r²SCAN gives Y₄In₂O (No. 11) an Y 4d orbital occupancy per atom of 1.7, an occupied Y 4d band center relative to the Fermi level of -1.96 eV, an In 5s orbital occupancy per atom of 1.2, an occupied In 5s band center relative to the Fermi level of -5.43 eV, an In 5p orbital occupancy per atom of 2.7 and an occupied In 5p band center relative to the Fermi level of -1.33 eV.

r2SCAN+U gives RbK₂PuI₆ (No. 146) a Rb 4p orbital occupancy per atom of 6.0, a Rb 4p-band center vs. VBM (occupied states) of -10.01 eV, a K 3p orbital occupancy per atom of 6.0, a K 3p-band center vs. VBM (occupied states) of -12.85 eV, a Pu 6d orbital occupancy per atom of 2.0 and a Pu 5f orbital occupancy per atom of 5.3.

r²SCAN gives Ni6Cu5Ga (Immm) a Ga 4p orbital occupancy per atom of 2.7 and an occupied Ga 4p band center relative to the Fermi level of -4.25 eV.

r²SCAN predicts that ScPSe (No. 129) has a Sc 3d orbital occupancy per atom of 1.8, a P 3p orbital occupancy per atom of 3.5, a Se 4p orbital occupancy per atom of 4.7 and an occupied Se 4p band center relative to the Fermi level of -2.69 eV.

r²SCAN gives Sc₄C₂F (No. 166) a Sc 3d orbital occupancy per atom of 1.7, an occupied Sc 3d band center relative to the Fermi level of -2.49 eV, a C 2p orbital occupancy per atom of 3.5, an occupied C 2p band center relative to the Fermi level of -2.67 eV, a F 2p orbital occupancy per atom of 5.6 and an occupied F 2p band center relative to the Fermi level of -9.07 eV.

r²SCAN predicts that PtCuGa₄ (No. 123) has a Pt 5d orbital occupancy per atom of 8.9, an occupied Pt 5d band center relative to the Fermi level of -4.08 eV, a Cu 3d orbital occupancy per atom of 9.6, an occupied Cu 3d band center relative to the Fermi level of -3.85 eV, a Ga 4s orbital occupancy per atom of 1.1 and an occupied Ga 4s band center relative to the Fermi level of -6.58 eV.

r²SCAN predicts that PdZnIn (No. 139) has a Pd 4d orbital occupancy per atom of 9.5, an occupied Pd 4d band center relative to the Fermi level of -3.28 eV, a Zn 3d orbital occupancy per atom of 10, an occupied Zn 3d band center relative to the Fermi level of -7.61 eV, an In 5s orbital occupancy per atom of 1.1 and an occupied In 5s band center relative to the Fermi level of -5.73 eV.

r²SCAN predicts that ScSnF5 (C2/c) has a F 2p orbital occupancy per atom of 5.6 and a F 2p-band center vs. VBM (occupied states) of -3.83 eV.

r²SCAN gives Ca4In3Ge (Pmm2) an In 5s orbital occupancy per atom of 1.4, an occupied In 5s band center relative to the Fermi level of -5.27 eV, an In 5p orbital occupancy per atom of 2.8, an occupied In 5p band center relative to the Fermi level of -1.58 eV, a Ge 4s orbital occupancy per atom of 1.6 and an occupied Ge 4s band center relative to the Fermi level of -7.95 eV.

r²SCAN gives Ag₂Au₇Ge₂ (No. 71) a Ge 4p orbital occupancy per atom of 2.9 and an occupied Ge 4p band center relative to the Fermi level of -4.38 eV.

r2SCAN+rVV10 predicts that Ba₄SrLa₃Te₈ (No. 166) has a Ba 5p orbital occupancy per atom of 6.0, an occupied Ba 5p band center relative to the Fermi level of -14.65 eV, a La 5d orbital occupancy per atom of 2.1, a La 4f orbital occupancy per atom of 0.2, an occupied La 4f band center relative to the Fermi level of -2.60 eV and a Te 5s orbital occupancy per atom of 1.7.

r2SCAN+rVV10 predicts that AlPSe₂S₂ (No. 1) has an Al 3p orbital occupancy per atom of 1.7, a P 3p orbital occupancy per atom of 2.9, a Se 4p orbital occupancy per atom of 4.4, a Se 4p-band center vs. VBM (occupied states) of -2.16 eV, a S 3p orbital occupancy per atom of 4.5 and a S 3p-band center vs. VBM (occupied states) of -2.74 eV.